Computed values

Compound  Symmetry  Case  Functional  Result  experiment
Ti2WGe2  P4/mbm  V substituting for Ti, 1 in 12  DFT (r2SCAN)  lattice constant a 6.631 Å; c-axis length 3.498 Å; doped-site bond distance d_avg, averaged over the 6 nearest neighbours 2.603 Å; change in cell volume per atom -0.637 %  -
Ca2Cu4ZnGa3  P-4m2  -  DFT (r2SCAN)  lattice constant a 4.114 Å; c-axis length 10.27 Å  -
As4 Ca2 Mn1 Ni3  C222  substitutional P impurity at the As site (site 1 of 3), on 1 of 12 sublattice sites  DFT-PBEsol  lattice constant a 5.754 Å; lattice parameter b 5.763 Å; c-axis length 9.714 Å; doped-site bond distance d_avg, averaged over the 4 nearest neighbours 2.258 Å; change in cell volume per atom -0.815 %  -
La2PtCu3Al4  C222  Hg substituting for Al (site 2 of 3), 1 in 12  DFT (r2SCAN)  lattice constant a 5.999 Å; lattice parameter b 6.190 Å; c-axis length 10.28 Å; doped-site bond distance d_avg, averaged over the 4 nearest neighbours 2.648 Å; change in cell volume per atom 1.142 %  -
Au4 Ga3 Sn3  P3m1  substitutional Cd impurity at the Ga site (site 1 of 3), 8.33% Cd-doped  DFT (r2SCAN)  lattice constant a 4.371 Å; c-axis length 13.05 Å; doped-site bond distance d_avg, averaged over the 4 nearest neighbours 2.776 Å; change in cell volume per atom 0.497 %  -
1T-ZrTe2  P-3m1  Sn substituting for Zr, 1 in 9  r²SCAN+rVV10  lattice constant a 4.020 Å; c-axis length 6.731 Å; doped-site bond distance d_avg, averaged over the 6 nearest neighbours 2.966 Å; change in cell volume per atom 1.639 %  -
Zr4RuN2  Cmcm  F substituting for N, 1 in 8  DFT (r2SCAN)  lattice constant a 3.308 Å; lattice parameter b 11.21 Å; c-axis length 11.83 Å; doped-site bond distance d_avg, averaged over the 6 nearest neighbours 2.453 Å; change in cell volume per atom 0.912 %  -
1T-NbS2  P-3m1  Ge substituting for S, 1 in 18  r²SCAN+D3(BJ)  lattice constant a 3.361 Å; c-axis length 5.797 Å; change in cell volume per atom -1.917 %  -
ordered GaSe₀.₅S₀.₅  Pmn2₁  substitutional Bi impurity at the Se site (site 1 of 2), on 1 of 8 sublattice sites  r²SCAN+D3(BJ)  lattice constant a 3.647 Å; lattice parameter b 16.23 Å; c-axis length 6.405 Å; doped-site bond distance d_avg, averaged over the 3 nearest neighbours 2.720 Å; change in cell volume per atom 2.482 %  -
SnGe13  P1  Ga substituting for Ge (site 12 of 13), 1 in 26  DFT (r2SCAN)  lattice constant a 4.050 Å; lattice parameter b 9.095 Å; c-axis length 9.950 Å; doped-site bond distance d_avg, averaged over the 4 nearest neighbours 2.444 Å; change in cell volume per atom -0.022 %  -
lakargiite (CaZrO₃)  -  -  DFT-PBEsol  lattice constant a 5.745 Å; lattice parameter b 7.973 Å; c-axis length 5.551 Å  a = 4.02 Å (perovskite, pseudocubic cell, on the paper's own axes)
ilmenite-type CdSnO₃  -  substitutional Zr impurity at the Sn site, 25% Zr-doped  hybrid DFT (HSE06)  lattice constant a 5.485 Å; c-axis length 15.04 Å; doped-site bond distance d_avg, averaged over the 6 nearest neighbours 2.106 Å; change in cell volume per atom 0.615 %  -
Co2AgAl4  R3m  -  DFT-PBEsol  lattice constant a 2.783 Å; c-axis length 43.56 Å; density 5.689 g cm⁻³; mean nearest-neighbor separation 2.508 Å; closest atom–atom distance 2.394 Å  -
Ba3 Cu3 Si2  R3̄m  -  DFT (r2SCAN)  lattice constant a 5.808 Å; c-axis length 20.35 Å  -
B2 Co3 Sc1  P6/mmm  substitutional Mg impurity at the Sc site, on 1 of 6 sublattice sites  DFT (r2SCAN)  lattice constant a 4.897 Å; c-axis length 2.896 Å; doped-site bond distance d_avg, averaged over the 20 nearest neighbours 2.847 Å; change in cell volume per atom -0.180 %  -
W3MoCu2Al10  P4/mmm  Ge substituting for Al (next to 6 Al, 2 Cu, 1 Mo and 3 W), 1 in 20  DFT (r2SCAN)  lattice constant a 5.320 Å; c-axis length 8.184 Å; doped-site bond distance d_avg, averaged over the 12 nearest neighbours 2.761 Å; change in cell volume per atom -0.019 %  -